Task: estimate the ωB97M-V/C-PCM//B3LYP-D4 result for the aqueous oxidation of the Si-H bond of Si(SiH3)3-H (a cluster model of silicon) by H2O2 with HF (3 extra explicit H2O, preassociated etchant at 1 mol/L, concerted oxidation) (remark: this method missed its lab check).
Answer: free energy of the pre-reaction complex with respect to the isolated reactants at 25 °C 31.8 kJ/mol and relative Gibbs energy of the post-reaction complex (25 °C, separated reactants as zero) -380.3 kJ/mol

Q: What does PBE0-D3(BJ)/SMD//B3LYP-D4 give for water-induced Si-C bond scission in the Si(OH)3-CH2SiH3 cluster model of SiC or SiCO in aqueous solution (direct mechanism in pure water, no adduct, 2 extra explicit H2O) (remark: this method missed its lab check)?
A: The free energy of the pre-reaction complex with respect to the isolated reactants at 25 °C is 8.8 kJ/mol, the Gibbs energy of the transition state relative to the separated reactants (Si-O forms, Si-C breaks and H transfer, 25 °C) is 182.5 kJ/mol and the relative Gibbs energy of the post-reaction complex (25 °C, separated reactants as zero) is -65.9 kJ/mol.